formula & case & theory & remark & result \\
\hline
pair of neutral Ni and Pt atoms in vacuum & lowest electronic state found, classical scattering by the repulsive part of the potential, Ni striking Pt at rest, by laboratory energy & scalar-relativistic r2SCAN & not checked against measurements & nuclear stopping power per unit atomic number density at 130 eV 196 eV Å²; nuclear stopping power per unit atomic number density at 390 eV 385 eV Å²; nuclear stopping power per unit atomic number density at 1301 eV 743 eV Å²; nuclear stopping power per unit atomic number density at 3903 eV 1260 eV Å² \\
N on O's site with added F near the interface of amorphous Al2O3 on amorphous InGaZnO4 & 0.2 Å into the amorphous InGaZnO4 from interface 1 & TASK & one site in one model; the glass itself may hold the carrier; includes a wider rearrangement of the stack; its depth differs with its charge; the same calculation in HSE06 missed its lab check & (+4/+1) charge transition level above the a-InGaZnO4 VBM 1.94 eV \\
the gas-phase reaction SiH3(Me-amd) → SiH3 + Me-amd & Me-amd: N,N'-dimethylacetamidinato & ωB97M-V//PBE0-D3(BJ) & not checked against measurements & BDE at 298 K 387.7 kJ mol⁻¹; Gibbs energy change on reaction at 298 K and 1 bar 337 kJ mol⁻¹; Gibbs energy change on reaction at 500 K and 1 bar 302 kJ mol⁻¹; Gibbs energy change on reaction at 700 K and 1 bar 266 kJ mol⁻¹ \\
reduced-density amorphous InGaZnO4 (ρ = 5.24 g cm⁻³) & O atom (bonded to 1 In, 1 Ga and 2 Zn; 2.55 Å from the defect) at an O vacancy (charge 0; the missing O was bonded to 1 In, 1 Ga and 2 Zn; nearest metals Ga at 1.5 Å, In at 1.9 Å, Zn at 2.4 Å, Zn at 2.5 Å and Zn at 3.6 Å) & HSE06 on r2SCAN geometries & such values missed their lab check; a learned potential made the glass & ¹⁷O C_Q 4.01 MHz \\
gaseous WBr & name: tungsten monobromide & binary-encounter-Bethe (BEB) theory on Hartree-Fock orbitals with an ωB97M-V threshold & not checked against measurements; its ionization threshold is unsure; Hartree-Fock's electronic state may differ from DFT's & total electron-impact ionization cross section at the peak 10.3 Å²; incident electron energy at maximum ionization cross section 58 eV \\
MoO2Cl2 adsorbed on Cl-terminated Si(100)-(2×1) with one Cl per dimer atom & coverage 0.85 per nm², intact & r2SCAN+rVV10 & at best metastable, as a reacted form is lower in r2SCAN+rVV10 & adsorbate charge state from Bader charge analysis (net charge, electron gain negative) -0.01 e; vacuum level shift ΔE_vac due to adsorption 0.32 eV \\
surface reaction SiF3N(CH3)2* → SiF2N(CH3)2* + F* on the Si-terminated MnP-type RhSi(011) surface (axes b < a < c) & - & harmonic transition-state theory on RPBE//rev-vdW-DF2 & the saddle is mainly another motion than the bond's breaking & base-10 logarithm of the per-site reverse rate constant in s⁻¹ at 300 °C and unit coverages -1.8; log10 of the reactive sticking probability at 300 °C -11.7 \\
gas-phase dissociative electron attachment e⁻ + HfF2(NMe2) → HfF2 + NMe2⁻ & - & CCSD(T)//ωB97X-D3(BJ) & not checked against measurements; the spin-orbit correction may lower a closed shell slightly too much & thermochemical threshold Eth(0 K) 3.31 eV \\